1. KRb2Te3 (Pbam, No. 55): r2SCAN+rVV10 average volume per atom 37.7 Å3/atom
2. GaAl4As5 (I-4): DFT (r2SCAN) E_form -0.59 eV atom⁻¹
3. As8CdIn4Sn2Zn (P-4, No. 81): hybrid DFT (HSE06) calculated bandgap energy 0.22 eV
4. Pt2GaAsS2 (P21), (100) surface: DFT (r2SCAN) surface energy 0.59 J/m²